According to rev-vdW-DF2, an ordered monolayer of the phosphonic acid C7H9O3P (R-PO(OH)2 → RPO3H* + ½ H2, R = benzyl) on bare Mo(110) substrate (4.77 molecules per nm², 2 per cell) (remark: not checked against measurements) has a reaction energy per molecule (from the uncoated surface and the gas, negative if favourable) of -2.99 eV, a reaction energy per area (from the uncoated surface and the gas, negative if favourable) of -14.3 eV/nm² and a work function of the uncoated surface of 4.83 eV.
At the r²SCAN+rVV10 on rev-vdW-DF2 geometries level, an ordered monolayer of the amine C18H39N (R-NH2 → RNH2*, R = octadecyl) on bare Pd(111) (4.36 molecules per nm², 2 per cell) (remark: not checked against measurements; r2SCAN+rVV10's magnetism here may be an artefact) shows a reaction energy per molecule (from the uncoated surface and the gas, negative if favourable) of -2.50 eV and a work function of the uncoated surface of 5.34 eV.
At the rev-vdW-DF2 level, an ordered monolayer of the carboxylic acid C13H26O2 (R-COOH → RCOO* + ½ H2, R = dodecyl) on bare Al(111) (3.63 molecules per nm², 1 per cell) (remark: not checked against measurements; a thicker slab binds a little more weakly) shows a reaction energy per molecule (from the uncoated surface and the gas, negative if favourable) of -2.72 eV and a reaction energy per area (from the uncoated surface and the gas, negative if favourable) of -9.9 eV/nm².
At the r²SCAN+rVV10 on rev-vdW-DF2 geometries level, an ordered monolayer of the phosphonic acid C2H7O3P (R-PO(OH)2 → RPO3H* + ½ H2, R = ethyl) on bare Pt(111) substrate (3.75 molecules per nm², 1 per cell) (remark: not checked against measurements) shows a reaction energy per molecule (from the uncoated surface and the gas, negative if favourable) of -1.17 eV and a work function of the uncoated surface of 5.85 eV.
According to BEEF-vdW on rev-vdW-DF2 geometries, an ordered monolayer of the thiol C4H10S (R-SH → RS* + H*, R = butyl, H* on a surface anion) on bare AlN(10-10) (3.24 molecules per nm², 1 per cell) (remark: not checked against measurements) has a reaction energy per molecule (from the uncoated surface and the gas, negative if favourable) of -3.05 eV.
At the rev-vdW-DF2 level, an ordered monolayer of the aminosilane C10H17NSi (O-H* + R-SiMe2(NMe2) → O-SiMe2R* + HNMe2, R = phenyl) on Si(111), with one OH on each top Si atom (2.23 molecules per nm², 2 per cell) (remark: not checked against measurements) shows a reaction energy per molecule (from the uncoated surface and the gas, negative if favourable) of -0.99 eV and a reaction energy per area (from the uncoated surface and the gas, negative if favourable) of -2.2 eV/nm².
At the optB88-vdW on rev-vdW-DF2 geometries level, an ordered monolayer of the phosphonic acid C10H6F17O3P (R-PO(OH)2 → RPO3H* + H*, R = 1H,1H,2H,2H-perfluorodecyl, H* on a surface anion) on unmodified ZrO2(001) in the monoclinic phase (2.48 molecules per nm², 2 per cell) (remark: not checked against measurements; the surface may rebuild to a lower form; protons moved, so the layer isn't quite the equation's product; includes a rearrangement of the surface) shows a reaction energy per molecule (from the uncoated surface and the gas, negative if favourable) of -4.82 eV.